When HCOO adsorbed on Mo(110) with an Cl precoverage of 5.3 nm⁻² (1.12 nm² cell) is calculated with rev-vdW-DF2 (remark: this method missed its lab check on clean surfaces; the layer rearranges into a higher form than its reference, and a lower one may exist), the formation energy taking H2O(g), CH4(g) and H2(g) as reference states is 0.25 eV and the adsorption energy difference from the bare surface (positive if weaker) is 0.41 eV.
We ran HISS on fluorine interstitial (F_i) in low-density amorphous InGaZnO4, density 5.24 g/cc (at a site where it rests at charge -1 as a fluoride ion, with F bonded to Zn at 2.01 Å, In at 2.16 Å, Fermi level at the conduction band minimum, against ½F2) (remark: a learned potential made the glass; not checked against measurements; one site in one model) and found that its E_form, charge state -1 is -4.38 eV.
When SiN on Ru(10-15) is calculated with RPBE//rev-vdW-DF2 (remark: the same calculation in rev-vdW-DF2 missed its lab check), the formation energy taking NH3(g), SiH4(g) and H2(g) as reference states is -1.22 eV.
We ran HISS on near-interface oxygen vacancy in a-Al2O3/a-InGa3Zn2O8 (1.1 Å into the amorphous InGa3Zn2O8 from interface 1, at a site bonded to 2 Ga + 1 In, Fermi level at the VBM of amorphous InGa3Zn2O8, against O2 molecules) (remark: one site in one model; not checked against measurements) and found that its E_form(q = 0) is 4.54 eV.
When CH3CHC(O)CHCHC adsorbed on Rh(211) is calculated with r2SCAN+rVV10//rev-vdW-DF2 (remark: the same calculation in rev-vdW-DF2 missed its lab check; the slab's lower magnetic state isn't used), the formation energy taking CH4(g), H2O(g) and H2(g) as reference states is 5.37 eV.
We ran r2SCAN+rVV10//rev-vdW-DF2 on BHCl on Ni(111) (remark: the same calculation in rev-vdW-DF2 missed its lab check) and found that its formation energy taking BH3(g), HCl(g) and H2(g) as reference states is -2.62 eV.
When CF2C(O)CC(CF3)O on Cu(111) is calculated with RPBE//rev-vdW-DF2 (remark: the same calculation in rev-vdW-DF2 missed its lab check), the energy of formation from H2O(g), CH4(g), HF(g) and H2(g) is 13.61 eV.
We ran r2SCAN+rVV10//rev-vdW-DF2 on CH2C adsorbed on Ir(111) with an O precoverage of 7.8 nm⁻² (1.03 nm² cell) (remark: the same calculation in rev-vdW-DF2 missed its lab check on clean surfaces) and found that its formation energy w.r.t. CH4(g) + H2(g) is 2.45 eV and its adsorption energy difference from the bare surface (positive if weaker) is 1.04 eV.
When the O-site N dopant in amorphous InGaZnO (In/Ga/Zn = 2/3/1) (at an O site originally bonded to Ga at 1.87 Å, Ga at 2.04 Å, In at 2.26 Å, In at 2.41 Å, Fermi level at the conduction band minimum, against ½N2 and ½O2) is calculated with HISS (remark: a learned potential made the glass; not checked against measurements, and a related check on crystals missed; a single hole may be bound too weakly; one site in one model; may include the glass's own relaxation), the E_form, charge state 0 is 4.83 eV.